1. LiZnIn3Bi4 (R3m): r²SCAN+rVV10 crystal density 7.13 g/cm3, formation energy with respect to competing phases 24 meV atom⁻¹, cohesive energy (E_coh) 2.48 eV atom⁻¹, N(EF) 0.03 per eV per atom
2. FeSnAs (P2_1/m): r²SCAN+rVV10 crystal density 7.49 g/cm3, formation energy with respect to competing phases 56 meV atom⁻¹, cohesive energy (E_coh) 3.85 eV atom⁻¹, N(EF) 0.25 per eV per atom
3. CuScGaO4 (R3m): r²SCAN+U crystal density 5.15 g/cm3, formation energy with respect to competing phases 95 meV atom⁻¹
4. Si3PCl (Pca21): r²SCAN+rVV10 crystal density 2.25 g/cm3, formation energy with respect to competing phases 48 meV atom⁻¹, cohesive energy (E_coh) 4.26 eV atom⁻¹
5. TiTa2O7 (C2/c): r²SCAN+rVV10 crystal density 7.66 g/cm3, formation energy with respect to competing phases 17 meV atom⁻¹, cohesive energy (E_coh) 7.34 eV atom⁻¹
6. In2B (P2_1/m): DFT (r2SCAN) crystal density 6.53 g/cm3, cohesive energy (E_coh) 3.61 eV atom⁻¹, N(EF) 0.31 per eV per atom
7. Mn3CoSb5 (P6_3/mmc): r²SCAN+rVV10 crystal density 7.22 g/cm3, formation energy with respect to competing phases 66 meV atom⁻¹, cohesive energy (E_coh) 3.41 eV atom⁻¹, N(EF) 0.36 per eV per atom
8. AlMo2(BO3)3 (P-3c1): r²SCAN+U crystal density 4.67 g/cm3, formation energy with respect to competing phases 1 meV atom⁻¹
9. Sm2Zr3Ge4 (P2_1/c): DFT (r2SCAN) crystal density 7.44 g/cm3, formation energy with respect to competing phases -35 meV atom⁻¹, N(EF) 0.62 per eV per atom
10. Mn3P2 (R32): DFT (r2SCAN) crystal density 4.21 g/cm3, formation energy with respect to competing phases 124 meV atom⁻¹, cohesive energy (E_coh) 3.72 eV atom⁻¹ [measured: Mn3P2 (phase not stated): density = 5.12 g/cm³ (291 K)]
11. CaSiAs2S6 (P21): DFT (r2SCAN) crystal density 2.70 g/cm3, formation energy with respect to competing phases 59 meV atom⁻¹, cohesive energy (E_coh) 3.78 eV atom⁻¹
12. NaTaWN4 (P-1): DFT (r2SCAN) crystal density 8.07 g/cm3, formation energy with respect to competing phases 38 meV atom⁻¹, cohesive energy (E_coh) 5.97 eV atom⁻¹